reaction Mo(CH2CHCH2)(Cp)* → Mo(CH2CHCH2)* + (Cp)* on Mo(321) / harmonic transition-state theory on rev-vdW-DF2 (remark: this method missed its lab check on barriers; the barrier may be too low, as DFT didn't follow the whole path; the barrier may be far too high, as the path may not begin at the reactant's lowest pose) / log10 of the forward rate constant in s⁻¹ at 200 °C 2.9 / log10 of the forward rate constant in s⁻¹ at 300 °C 4.8 / log10 of the forward rate constant in s⁻¹ at 400 °C 6.2 / log10 of the reverse rate coefficient in s⁻¹ per surface site at 300 °C, for unit coverages of the reacting species 2.7